At the r2SCAN+rVV10 level, Au (111) on RbI (100) shows a minimum atom–atom distance between film and substrate of 3.21 Å and an interface dipole Δ of 1.39 eV.

At the r2SCAN+rVV10 level, Ga (111) on LiH (100) shows a minimum atom–atom distance between film and substrate of 1.73 Å and an interface dipole Δ of 1.64 eV.